DFT results

compound; method; remark; energy of the substitutional F above the most stable state of F there [eV]; energy of the interstitial F above the most stable state of F there [eV]
F diffusion along the Σ11 (113)[1-10] symmetric tilt grain boundary in bcc Mo; DFT-r2SCAN; this method missed its lab check; 0.64; 0.00